Simulation summary

## gallium zinc oxide (amorphous, 1 Ga per 2 Zn), Ga atom (bonded to 4 O; 3.16 Å from the defect) at an O vacancy (charge +2; the missing O was bonded to 1 Ga and 3 Zn; nearest metals Zn at 2.5 Å, Zn at 2.7 Å, Zn at 2.8 Å, Zn at 2.9 Å and Ga at 3.0 Å)
r2SCAN results
remark: not checked against measurements; a learned potential made the glass; includes a lasting rearrangement of the glass; without the cell's charged background, about 0.2 eV higher per unit of positive charge; with the core hole its sign may differ
initial-state contribution to the Ga 1s binding energy shift from the average over Ga atoms in the defect-free film: -0.40 eV
Ga 1s binding energy shift without final-state effects, relative to the same atom in the absence of the defect: -0.43 eV

## V_As near the In₀.₅Al₀.₅As/In₀.₅Ga₀.₅As(001) interface, with the In₀.₅Al₀.₅As pseudomorphic, 6.6 Å into the In0.5Ga0.5As from interface 1, at a site bonded to 2 Ga + 2 In, Fermi level at the VBM of In0.5Ga0.5As, against grey As
HSE06 results
remark: one site in one model; the defect moves or rebonds away from this site; not converged with the cell's size; not checked against measurements
formation energy (q = -3): 5.69 eV

## TaB2 (P6/mmm), Cd migration by the vacancy mechanism, on Ta's site, paired with a vacancy of Ta
optB86b-vdW on r2SCAN geometries results
remark: not checked against measurements; a structure wasn't relaxed in its final electronic state; activation energies built on it missed their lab check
activation energy for migration within the (001) plane: 5.91 eV
upper bound on the 3D migration barrier: 7.99 eV
E_saddle,max (solute hops) − E_min (solute–vacancy pair): 0.61 eV

## antipolar orthorhombic (Pbca) Hf0.5Zr0.5O2 with Y on 6.25% of the cation sites and H on 3.12% of the anion sites, stress-free, one quasi-random Hf15Zr15Y2O62H2 cell
r2SCAN+rVV10 results
ECN(O): 3.4
mean bond length around O: 2.142 Å
ECN(H): 3.0
mean bond length around H: 2.158 Å

## an O vacancy in amorphous In2O3 (in cells of 150 atoms)
DD-PBE0 results
remark: a learned potential made the glass; not checked against measurements
site-to-site standard deviation of the minimum single-hop vacancy migration barrier, q = +2: 0.32 eV

## protonolysis reaction RhCl(CO)₂(g) + CH₃SH(g) → Rh(CH₃S)(CO)₂(g) + HCl(g)
CCSD(T)//ωB97X-D3(BJ) results
remark: the same calculation in ωB97M-V missed its lab check on transition metals' reaction enthalpies
enthalpy change from reactants to products at 298 K: -5.8 kJ mol⁻¹

## α-cristobalite SiO2(101) with 4.9 single silanols per nm², I atom (bonded to Ta; one of 5 alike) of intact adsorbed TaI5, coverage 0.61 per nm²
HSE06 ΔSCF on r2SCAN+rVV10 geometries results
remark: its lab check passed, but had no case like this
EB(I 3d5/2) (adsorbate-free surface E_vac = 0, calibrated to one experimental line): 625.30 eV

## a-InGaZnO (In:Ga:Zn = 3:2:1), H on metal at an O vacancy holding one H (charge +1)
HSE06 on r2SCAN geometries results
remark: such values missed their lab check, which had only other elements; a learned potential made the glass; some sites include a lasting rearrangement of the glass
²H nuclear quadrupole coupling constant C_Q (mean absolute value, 25 sites): 0.056 MHz
smallest absolute ²H quadrupole coupling constant C_Q among 25 sites: 0.021 MHz
magnitude of the ²H NQCC C_Q, highest of 25 sites: 0.091 MHz
²H C_Q magnitude std. dev. (1σ, 25 sites): 0.020 MHz
average of abs(C_Q) for hydrogen-2 over the 3 sites where it is bound to 1 Ga and 1 Zn: 0.082 MHz
site-averaged ²H quadrupolar coupling magnitude abs(C_Q) over 7 sites bonded to 2 In: 0.043 MHz

## the reaction SiH2Cl2* → SiH2Cl* + Cl* on Co/Si-terminated CoSi(100) precovered with 2.6 acac per nm², 1.56 nm² cell, acac: acetylacetonate
harmonic transition-state theory on optB88-vdW//rev-vdW-DF2 results
remark: the same calculation in rev-vdW-DF2 missed its lab check on clean surfaces' barriers; it may split as it lands; the barrier may be too low, as DFT didn't follow the whole path
log10 kf(200 °C) in s⁻¹: 0.2
log10 kf(300 °C) in s⁻¹: 2.2
log10 kf(400 °C) in s⁻¹: 3.6

## cleavage of the Si–Si bond in the Si cluster model Si(OH)₃-SiH₂OH by aqueous F⁻, with 3 extra explicit water molecules and 1 M etchant, via an associative route
LC-ωPBE-D3(BJ)/SMD//B3LYP-D4 results
remark: this method missed its lab check
Gibbs free energy of the first intermediate (adduct) relative to the separated reactants at 25 °C: 27.5 kJ mol⁻¹

## Si dangling bond with threefold C back-bonding near the nitrided SiO₂/4H-SiC interfaces on the polar c-plane faces, 0.7 Å into the 4H-SiC from interface 1, the Si face, (0001), of 4H-SiC against nitrided SiO2, total charge 0, reaction: Si• + NH3 → Si-NH2 + H
r2SCAN+rVV10 + transition-state theory with a kT/h prefactor results
remark: one path at one site in one model; the bonds that change differ from those named; not checked against measurements
log10 k_−1 (k_−1 in s⁻¹, reverse step, ZPE-corrected) at 125 °C: 8.8
log10 k_−1 (k_−1 in s⁻¹, reverse step, ZPE-corrected) at 400 °C: 10.7

## gas-phase dissociative ionization e⁻ + Sc(NH2)(NEtMe)2 → Sc(NH2)(NEtMe)⁺ (rearranged) + NEtMe + 2 e⁻
B2GP-PLYP-D3(BJ)//ωB97X-D3(BJ) results
remark: not checked against measurements
thermochemical threshold Eth(0 K): 9.03 eV

## ScF₃(100), fivefold site, ligand transfer F* + TiCl4 → Cl* + TiFCl3, which hands Cl to a top Sc atom (originally bonded to 5 F; already with 2 Cl in place of as many F), in-plane supercell area: 1.62 nm2
r2SCAN+rVV10 results
remark: not checked against measurements; other bonds change too
overall reaction energy, separated reactants to separated products: -0.30 eV
ΔE from separated reactants to adsorbed products, prior to desorption: -0.90 eV
desorption energy of the volatile product: 0.60 eV

## hafnon (HfSiO₄), boron–silicon defect pair (B_Si–Si_Hf), charge 0, spin 1/2, about C1 symmetry, nucleus: B with 3 O at 1.38 to 1.39 Å, part of the defect, 3.07 Å from the atom with the most spin
r2SCAN on HSE06 geometries results
remark: a lower, rearranged state exists; in a test radical the isotropic part was over 25% off the all-electron value
isotropic ¹¹B hyperfine coupling constant: -0.11 MHz
b(¹¹B) (A∥ = a + 2b): 0.66 MHz

## aqueous [Ru(C2O4)2(OH)(H2O)]²⁻, octahedral, doublet, ligand bound by 4 carboxyl O; ligand, in any protonation state: oxalate
ωB97M-V/SMD//B3LYP-D4 with no outer waters results
Ru IAO atomic charge: 1.30 e
mean intrinsic atomic orbital charge per oxalate ligand: -1.47 e
q_IAO(H2O ligand): 0.17 e
hydroxide ligand IAO charge: -0.54 e
IAO charge on the most positive H: 0.439 e
Nα − Nβ on Ru: 0.87

## gaseous NbF4(OtBu)⁻, doublet, anion of: (tert-butoxo)tetrafluoroniobium
ωB97X-D3(BJ) results
center-to-ligand d_min(Nb–F): 1.908 Å
maximum Nb–F distance (central atom to ligand): 2.008 Å
Nb–O separation: 1.940 Å
minimum F-Nb-F angle: 89 °
maximum bond angle θ(F-Nb-F): 176 °
smallest F–Nb–O valence angle: 91 °

## a Si dangling bond (backed by three Si) with B in place of the Si near the interface of HfSiO4 on Si(001), 0.6 Å into the Si from interface 2, the lower (001) face of Si against HfSiO4
HSE06 results
remark: one site in one model; this method missed its lab check
0/-1 trap level above the silicon valence band edge: 1.04 eV

## a 3-atom Re cluster on bare RuAl(110), unreacted with the surface
r2SCAN+rVV10 results
remark: this method missed its lab check; the program warned about an electronic state; the slab's magnetism may be an artefact
E(heaped or upright) − E(flat-lying): 1.38 eV

## Al₀.₇₅Sc₀.₂₅N in the NaCl (B1) structure containing 2.08% magnesium and 2.08% hafnium on the metal sites, relaxed lattice parameters and positions (zero stress), one Al₃₄Sc₁₂HfMgN₄₈ SQS, no configurational averaging
r2SCAN+rVV10 results
mean Al charge state from Bader partitioning, positive for electron loss: 2.53 e
mean Sc charge state from Bader partitioning, positive for electron loss: 1.89 e
mean Mg charge state from Bader partitioning, positive for electron loss: 1.71 e
mean Hf charge state from Bader partitioning, positive for electron loss: 2.42 e
mean N charge state from Bader partitioning, positive for electron loss: -2.35 e

## perovskite BaZrO3 with 2 Hf for Zr in 8 formula units, one quasi-random cell, stress-free, space group Cmcm, pseudocubic axes a ≤ b ≤ c, single domain at 0 K and fixed strain
LDA results
remark: the same calculation in r2SCAN+rVV10 missed its lab check; its symmetry isn't settled
lowest principal static k-value: 42.9
intermediate principal static relative permittivity: 47.6
maximum principal static relative permittivity: 49.4

## BH2N(C(CH3)(NCH3))(CH3) adsorbed on Cu(111)
r2SCAN+rVV10//rev-vdW-DF2 results
remark: the same calculation in rev-vdW-DF2 missed its lab check on binding energies; a lower, chelated state may have been missed
G_ads (harmonic), 10 Pa, 200 °C: -0.29 eV
G_ads (harmonic), 10 Pa, 300 °C: 0.01 eV
G_ads (harmonic), 10 Pa, 400 °C: 0.30 eV

## AlN, hafnium–titanium defect pair (Hf_Al–Ti_Al), charge 0, spin 1, about C1 symmetry, nucleus: N with 2 Al at 1.82 to 1.85 Å, 1 Hf at 2.02 Å and 1 Ti at 2.02 Å, 2.02 Å from the atom with the most spin
r2SCAN on HSE06 geometries results
remark: in a test radical the isotropic part was over 25% off the all-electron value
¹⁴N isotropic hyperfine coupling constant: -0.33 MHz
¹⁴N anisotropic hyperfine constant b (A∥ = a + 2b): -1.02 MHz

## ZrN (Fm-3m), in compression along [110], other stresses relaxed
r2SCAN results
remark: not checked against measurements; approximate; only a few wavevectors were tested
σ_true at first loss of stability (elastic instability): 108.0 GPa
compressive strain (L0 − L)/L0 at the first loss of stability: 20.4 %

## Si(001)-(2×1) surface terminated with hydrogen except at the reaction site, band of the antisymmetric deformation of GeH3 bonded to Ge (mixed with the antisymmetric deformation of GeH3 bonded to Si; 2 modes per cell) at the reacting site after the step Ge2H6(g) → GeH3* + GeH3* (at the two atoms of one dimer (bare Si and bare Ge)), slab model with a cell area of 2.4 nm²
r2SCAN+rVV10 results
remark: the product may have lower forms
harmonic vibrational frequency (intensity-weighted average): 877 cm⁻¹
ω_harm (D in place of H): 623 cm⁻¹

## aqueous silicon–hydrogen bond oxidation in the SiH(SiH₃)(OH)–H cluster model of Si with H₂O₂ as the oxidizer, 3 more waters included explicitly, 1 mol dm⁻³ etchant, oxidation proceeds stepwise
ωB97M-V/C-PCM//B3LYP-D4 results
remark: this method missed its lab check
complexation free energy at 25 °C (reactant complex minus separated reactants): 23.4 kJ mol⁻¹
relative Gibbs energy of the intermediate adduct (25 °C, separated reactants taken as zero): 79.4 kJ mol⁻¹
ΔG‡ of TS2 for H transfer with O–H formation, Si–H cleavage and O–O cleavage at 25 °C, measured from the separated reactants: 129.2 kJ mol⁻¹
G_rel of the product complex (25 °C, reference: infinitely separated reactants): -426.5 kJ mol⁻¹

## H₃PO₄-facilitated splitting of the Si–N linkage of Si(NHSiH₃)₂F-NHSiH₃ (a molecular model of silicon nitride) by water in aqueous media, with 3 extra explicit water molecules and 1 M etchant, via an associative route
ωB97M-V/SMD//B3LYP-D4 results
remark: this method missed its lab check
Gibbs energy of the seventh transition state relative to the separated reactants, Si-N breaks, 25 °C: 38.8 kJ mol⁻¹

## rutile GeO₂, zinc substituting for germanium (Zn_Ge), μ_tot(q = +1) = 3 μB, μ_tot(q = 0) = 2 μB
HSE06 results
remark: such values missed their lab check
effective mode energy in charge state +1, one-dimensional +1/0 configuration coordinate: 49 meV
relaxation energy in charge state 0, from the equilibrium geometry of charge state +1: 0.71 eV
Huang-Rhys parameter for charge state 0, from the relaxed geometry of charge state +1: 11
effective mode energy in charge state 0, one-dimensional +1/0 configuration coordinate: 54 meV
emission FWHM at 0 K for electron capture in charge state +1: 0.53 eV

## amorphous In-Ga oxide (In:Ga = 3:1), In atom (bonded to 6 O; 3.65 Å from the defect) at an O vacancy (charge 0; the missing O was bonded to 3 In and 1 Ga; nearest metals Ga at 1.6 Å, In at 2.0 Å, In at 2.3 Å, In at 2.7 Å and Ga at 3.4 Å)
r2SCAN results
remark: not checked against measurements; a learned potential made the glass; it may ionize in a larger cell; with the core hole its sign may differ
initial-state contribution to the In 1s binding energy shift from the average over In atoms in the defect-free film: -0.13 eV
In 1s binding energy shift without final-state effects, relative to the same atom in the absence of the defect: -0.06 eV

## MoS₂, struck Mo lattice atom, 2H polytype, 6-fold S-coordinated, 150-atom supercell at 0 K, r2SCAN+rVV10 lattice constants, recoil along [0.69 0.31 -1 -0.51], 31° from the nearest bond direction, impact parameter 1.2 Å to the S atom 2.1 Å ahead, single trajectory at a 22.6 eV recoil
r2SCAN results
remark: not checked against measurements
stored defect energy after relaxation: 8.80 eV

## MoC (No. 187), vacancy-mediated tungsten diffusion, at a Mo lattice site with a paired Mo vacancy, rich limits bounded by the pure elements or by spontaneously forming vacancies, no competing compounds included
r2SCAN results
remark: this method missed its lab check; diffusion in real samples may be far faster
Q with thermal equilibrium vacancies (Mo-rich limit): 9.39 eV
Q with thermal equilibrium vacancies (C-rich limit): 8.96 eV

## interstitial H near the interface of HfO2/SiO2 on Si0.75Ge0.25(001) strained to Si, 0.6 Å into the Si0.75Ge0.25 from interface 1, the upper (001) face of Si0.75Ge0.25 against SiO2, bonded to 2 Si at charge +1, bonded to 1 Si at charge -1
HSE06 results
remark: one site in one model; a metastable level; this method missed its lab check
Fermi level position above the Si₀.₇₅Ge₀.₂₅ VBM where the stable charge state changes between +1 and 0: 0.73 eV
CTL (+1/0) depth below the Si₀.₇₅Ge₀.₂₅ CBM: 0.18 eV
Fermi level above the amorphous SiO₂ VBM at which charge states +1 and 0 have equal formation energy: 4.95 eV
(+1/0) charge transition level below the CBM of amorphous SiO₂: 2.52 eV
Fermi level above the amorphous HfO₂ VBM at which charge states +1 and 0 have equal formation energy: 4.19 eV
(+1/0) charge transition level below the CBM of amorphous HfO₂: 1.37 eV

## Ni/Si-terminated NiSi(010) with one Si atom 3.3 Å below the surface replaced by Mg, indices refer to a cell with b < a < c
RPBE on rescaled rev-vdW-DF2 geometries results
remark: the same calculation in rev-vdW-DF2 missed its lab check on pure metals
substitution energy E_sub (Mg on the Si site, elemental solid reference states): 0.56 eV
impurity segregation energy, E(this site) − E(same site type 5.0 Å deep): -0.19 eV